[HSE06+BSE] NbSc2LiO6 (space group R3): binding energy of the first direct exciton = 1.137 eV, excitation energy of the lowest-lying bright excitonic state = 4.587 eV, n at 589 nm including e–h interaction = 2.213
[PBEsol+U] Ag2ScSi2 (space group I4/mmm), in the unit cell of EuAg2Si2: average DOS within approximately ±0.2 eV of the Fermi level = 0.313 states/eV per atom
[AM05+SOC] NiRh2Al (space group P4/mmm): average DOS within approximately ±0.4 eV of the Fermi level = 1.022 states/eV per atom
[evGW0@r2SCAN] Tl2AlH5 (space group P4/mmm): calculated electronic band gap = 2.28 eV
[HSE06+D3(BJ)] VSn2S3Se3 (space group R3): calculated electronic band gap = 0.00 eV
[PBEsol] Co2AlNi2 (space group C2/m): bulk modulus B_0 = 204 GPa
[PBEsol] CuV2C (space group R3m) (remark: without LO-TO splitting): top zone-centre optical mode = 752 1/cm
[r2SCAN] SnCuNi2 (space group I4/mmm), +2% biaxial strain in (001), no Poisson relaxation (remark: without LO-TO splitting): top zone-centre optical mode = 222 1/cm
[BEEF-vdW] Sb2CrO2S3 (space group I4/mmm): atomic volume = 16.6 Å^3/atom
[r2SCAN] ordered In0.25Ga0.75As (space group Pmm2), +1% biaxial strain in (010), no Poisson relaxation (remark: without LO-TO splitting): top zone-centre optical mode = 258 1/cm
[PBEsol] CaSb2SnO6 (space group R3): second-order elastic constant C33 = 40.62 GPa, second-order elastic constant C44 = 21.07 GPa, Poisson's ratio from the Hill-averaged bulk and shear moduli = 0.216, isotropic aggregate V_P = 3.687 km/s, polycrystalline transverse sound velocity = 2.218 km/s, Debye temperature from elastic constants = 291.8 K
[PET-OMat-S (machine-learned potential)] AlGa2P2As (space group I-4m2), under 2 GPa: direction-averaged lattice contribution to the thermal conductivity at 300 K = 27.20 W m⁻¹ K⁻¹, κ_L perpendicular to c at 300 K = 30.09 W m⁻¹ K⁻¹, lattice thermal conductivity (κ_xx + κ_yy + κ_zz)/3 at 300 K with one isotope per element = 27.62 W m⁻¹ K⁻¹